Formula & Symmetry & Case & Theory & Remark & Result & lab value \\
\hline
PdAsP(111) & #9 & - & DFT-r2SCAN & may be polar & surface energy 1.15 J/m² & - \\
Sn$_3$As$_4$ & #215 & temperature: 900, bands: hse06, carriers: holes, doping: 19 & strained cells' stresses (r2SCAN+rVV10) & - & longitudinal modulus, as AMSET was given it 80 GPa & - \\
NaCuB$_3$Se & #139 & - & DFT-r2SCAN & - & energy of formation -0.29 eV per atom & - \\
PbPoO$_3$ & #9 & - & r2SCAN+rVV10 & - & bulk modulus 62 GPa & - \\
Ra$_2$Pb(001) & #62 & - & DFT-r2SCAN & - & work function 2.36 eV & - \\
Li6SbTe2 & P-3m1 & - & r2SCAN+D4, with independent particles & - & film's extinction coefficient k at 248 nm 1.69; film's refractive index n at 248 nm 3.44 & - \\
KNaSi$_2$ & #14 & temperature: 300 & Boltzmann equation in PET-MAD, on a structure that the potential relaxed and DFT didn't & - & mean width of the phonons, as a share of their frequency, at 300 K by the Boltzmann equation in a learned potential 9.20 % & - \\
LiPt$_2$In$_2$Sn & #194 & - & DFT-r2SCAN & - & net moment 0.00 μB per atom & - \\
Ba$_2$Sn & #225 & - & DFT-HSE06 & - & calculated band gap 0.50 eV & - \\
germanium(IV) selenide & #164 & - & optB86b-vdW & - & density 5.56 g/cm³; energy above competing phases 79 meV/atom; states at Fermi level 0.33 per eV per atom & GeSe2 (layered, α-GeS2 type, P21/c): density 4.39 g/cm³ \\
Ni$_5$Ir & #12 & - & DFT-r2SCAN & - & shear modulus 106 GPa; Young's modulus 277 GPa & - \\
AuCu3-type YIn3 & Pm-3m & (110) surface & DFT-r2SCAN & - & surface energy 0.85 J/m² & - \\
K2NaTeSe2Cl (013) surface & Amm2 & - & r2SCAN+rVV10 & may be polar & surface energy 0.35 J/m² & - \\
ScRu4Si3 & R-3m & - & DFT-r2SCAN & - & volume 13.1 Å³ per atom & - \\
LuAlTeO$_6$ & #149 & - & DFT-HSE06 & - & volume 11.5 Å³ per atom & - \\
FeTi$_6$SbO$_{16}$ & #12 & - & r2SCAN, with PBEsol+U's ε∞ & - & highest vibration at Γ, with the longitudinal shift 804 cm⁻¹ & - \\